Simulation summary

DFT-r2SCAN predicts that ZrCoBi in F-43m has a r2SCAN starting-point direct band gap of 1.91 eV.

As measured, GaSe (phase not stated) has a smallest direct gap of 2.13 eV (single crystal, 10 K, direct, at zone centre, n=1 exciton energy plus binding energy, excitonic reflection spectrum). DFT-r2SCAN predicts that gamma′-GaSe in R-3m has a r2SCAN starting-point direct band gap of 1.29 eV.